Simulation summary

Q: What does transition-state theory with Eckart tunneling on PBE0-D3(BJ)//ωB97X-D3(BJ) give for the vapor-phase ligand metathesis of TaF5 with In(CH3)3 giving Ta(CH3)F4 and In(CH3)2F (remark: not checked against measurements; in ωB97M-V at 300 °C it's limited by the products' separation, so only an upper bound; overstated, as the saddle lies below the reactants)?
A: The decadic logarithm of the reaction rate constant in cm³ per molecule per second at 100 °C in the high-pressure limit is -15.4, the decadic logarithm of the reaction rate constant in cm³ per molecule per second at 200 °C in the high-pressure limit is -14.0, the decadic logarithm of the reaction rate constant in cm³ per molecule per second at 300 °C in the high-pressure limit is -13.2 and the decadic logarithm of the reaction rate constant in cm³ per molecule per second at 400 °C in the high-pressure limit is -12.7.

Q: What does transition-state theory with Eckart tunneling on CCSD(T)//ωB97X-D3(BJ) give for the gas-phase protolysis SiH3N(CH3)2 + PH3 → CH3N(CH3)SiH2PH2 + H2 (remark: the same calculation in ωB97M-V missed its lab check on rates)?
A: The decadic logarithm of the reaction rate constant in cm³ per molecule per second at 100 °C in the high-pressure limit is -45.6, the decadic logarithm of the reaction rate constant in cm³ per molecule per second at 200 °C in the high-pressure limit is -39.1, the decadic logarithm of the reaction rate constant in cm³ per molecule per second at 300 °C in the high-pressure limit is -34.8 and the decadic logarithm of the reaction rate constant in cm³ per molecule per second at 400 °C in the high-pressure limit is -31.7.

Q: What does transition-state theory with Eckart tunneling on ωB97M-V//ωB97X-D3(BJ) give for the vapor-phase ligand metathesis of WCl5 with GeH4 giving WHCl4 and GeH3Cl (remark: not checked against measurements; strong spin-orbit coupling is left out)?
A: The decadic logarithm of the reaction rate constant in cm³ per molecule per second at 100 °C in the high-pressure limit is -23.2, the decadic logarithm of the reaction rate constant in cm³ per molecule per second at 200 °C in the high-pressure limit is -21.1, the decadic logarithm of the reaction rate constant in cm³ per molecule per second at 300 °C in the high-pressure limit is -19.7 and the decadic logarithm of the reaction rate constant in cm³ per molecule per second at 400 °C in the high-pressure limit is -18.7.

Q: What does transition-state theory with Eckart tunneling on PBE0-D3(BJ)//ωB97X-D3(BJ) give for the protolytic ligand exchange Ti(CH3CH(CH3)O)4 + N2H4 → Ti(CH3CH(CH3)O)3(NH2NH) + CH3CH(CH3)OH in the gas phase (remark: the same calculation in ωB97M-V missed its lab check on rates)?
A: The decadic logarithm of the reaction rate constant in cm³ per molecule per second at 100 °C in the high-pressure limit is -20.5, the decadic logarithm of the reaction rate constant in cm³ per molecule per second at 200 °C in the high-pressure limit is -19.4, the decadic logarithm of the reaction rate constant in cm³ per molecule per second at 300 °C in the high-pressure limit is -18.6 and the decadic logarithm of the reaction rate constant in cm³ per molecule per second at 400 °C in the high-pressure limit is -18.1.

Q: What does transition-state theory with Eckart tunneling on r2SCAN-D4//ωB97X-D3(BJ) give for the gas-phase protolysis WH2Cp2 + CH3CH(CH3)OH → WH(CH3CH(CH3)O)Cp2 + H2 (remark: the same calculation in ωB97M-V missed its lab check on rates)?
A: The decadic logarithm of the reaction rate constant in cm³ per molecule per second at 100 °C in the high-pressure limit is -43.6, the decadic logarithm of the reaction rate constant in cm³ per molecule per second at 200 °C in the high-pressure limit is -37.7, the decadic logarithm of the reaction rate constant in cm³ per molecule per second at 300 °C in the high-pressure limit is -33.8 and the decadic logarithm of the reaction rate constant in cm³ per molecule per second at 400 °C in the high-pressure limit is -31.0.

Task: estimate the transition-state theory with Eckart tunneling on PW6B95-D3(BJ)//ωB97X-D3(BJ) result for the gas-phase ligand exchange SiH(CH2CH3)2(CH3) + Zn(C2H5)2 → SiH(CH2CH3)3 + Zn(C2H5)(CH3) (remark: not checked against measurements).
Answer: decadic logarithm of the reaction rate constant in cm³ per molecule per second at 100 °C in the high-pressure limit -41.3, decadic logarithm of the reaction rate constant in cm³ per molecule per second at 200 °C in the high-pressure limit -36.2, decadic logarithm of the reaction rate constant in cm³ per molecule per second at 300 °C in the high-pressure limit -32.8 and decadic logarithm of the reaction rate constant in cm³ per molecule per second at 400 °C in the high-pressure limit -30.4

Q: What does transition-state theory with Eckart tunneling on r2SCAN-D4//ωB97X-D3(BJ) give for the gas-phase conversion of Cu(acac) into CuH(acac)(NH2) by oxidative addition of NH3 (acac: acetylacetonate) (remark: the same calculation in ωB97M-V missed its lab check on rates; needs a change of spin, so may be far slower; may be far slower at low pressure; a path in another spin may be far faster)?
A: The log10(k_∞/cm³ molecule⁻¹ s⁻¹) at 100 °C on the triplet surface is -38.5, the log10(k_∞/cm³ molecule⁻¹ s⁻¹) at 200 °C on the triplet surface is -33.1, the log10(k_∞/cm³ molecule⁻¹ s⁻¹) at 300 °C on the triplet surface is -29.5 and the log10(k_∞/cm³ molecule⁻¹ s⁻¹) at 400 °C on the triplet surface is -26.9.

Q: What does transition-state theory with Eckart tunneling on ωB97M-V//ωB97X-D3(BJ) give for the gas-phase protolysis Sc(MeCp)3 + HI → Sc(MeCp)2I + MeCpH (MeCpH: 1-methylcyclopentadiene) (remark: this method missed its lab check on rates)?
A: The decadic logarithm of the reaction rate constant in cm³ per molecule per second at 100 °C in the high-pressure limit is -16.0, the decadic logarithm of the reaction rate constant in cm³ per molecule per second at 200 °C in the high-pressure limit is -15.6, the decadic logarithm of the reaction rate constant in cm³ per molecule per second at 300 °C in the high-pressure limit is -15.3 and the decadic logarithm of the reaction rate constant in cm³ per molecule per second at 400 °C in the high-pressure limit is -15.0.

Q: What does transition-state theory with Eckart tunneling on PW6B95-D3(BJ)//ωB97X-D3(BJ) give for the gas-phase reaction Hf(CH3O)3Cp + SiH(OSiH3)3 → HfH(CH3O)3 + Si(OSiH3)3(cyclo[CHCHCHCHCH]) (second reactant: a molecular model of a hydride; surface modeled: silica) (remark: not checked against measurements; another of the model's groups binds in the highest saddle, which may lie too low)?
A: The decadic logarithm of the reaction rate constant in cm³ per molecule per second at 100 °C in the high-pressure limit is -31.2, the decadic logarithm of the reaction rate constant in cm³ per molecule per second at 200 °C in the high-pressure limit is -28.2, the decadic logarithm of the reaction rate constant in cm³ per molecule per second at 300 °C in the high-pressure limit is -26.3 and the decadic logarithm of the reaction rate constant in cm³ per molecule per second at 400 °C in the high-pressure limit is -24.8.

Q: What does transition-state theory with Eckart tunneling on PW6B95-D3(BJ)//ωB97X-D3(BJ) give for the gas-phase protolysis Ir(EtCp)(CO)2 + HCl → IrCl(CO)2 + EtCpH (EtCpH: 1-ethylcyclopentadiene) (remark: the same calculation in ωB97M-V missed its lab check on rates; a lower saddle may exist)?
A: The decadic logarithm of the reaction rate constant in cm³ per molecule per second at 100 °C in the high-pressure limit is -29.9, the decadic logarithm of the reaction rate constant in cm³ per molecule per second at 200 °C in the high-pressure limit is -26.5, the decadic logarithm of the reaction rate constant in cm³ per molecule per second at 300 °C in the high-pressure limit is -24.2 and the decadic logarithm of the reaction rate constant in cm³ per molecule per second at 400 °C in the high-pressure limit is -22.6.

Task: estimate the transition-state theory with Eckart tunneling on PW6B95-D3(BJ)//ωB97X-D3(BJ) result for the gas-phase insertion SiCl4 + SiHCl → SiHCl2SiCl3 (remark: the same calculation in ωB97M-V missed its lab check on rates; may be far slower at low pressure).
Answer: decadic logarithm of the reaction rate constant in cm³ per molecule per second at 100 °C in the high-pressure limit -15.1, decadic logarithm of the reaction rate constant in cm³ per molecule per second at 200 °C in the high-pressure limit -14.9, decadic logarithm of the reaction rate constant in cm³ per molecule per second at 300 °C in the high-pressure limit -14.7 and decadic logarithm of the reaction rate constant in cm³ per molecule per second at 400 °C in the high-pressure limit -14.6